DFT results

[B3LYP-D4/C-PCM] intermediate in the aqueous cleavage of the Si-Br bond of Si(SiH3)3-Br (a cluster model of silicon after a halogen's etch) by F⁻, 1 further explicit water, etchant at 1 mol/L, associative path; at this point: adduct: Si(central)–Br(leaving) bond length = 2.943 Å, Si–F distance to the incoming group = 1.716 Å, angle between the newly formed bond and the leaving-group bond = 180 degrees
[B3LYP-D4/C-PCM] the intermediate in the aqueous cleavage of the Si-Br bond of Si(SiH3)3-Br (a cluster model of silicon after a halogen's etch) by HF2⁻, 4 further explicit waters, etchant at 1 mol/L, associative path; at this point: adduct: Si(central)–Br(leaving) bond length = 2.832 Å, Si–F distance to the incoming group = 1.775 Å, angle between the newly formed bond and the leaving-group bond = 179 degrees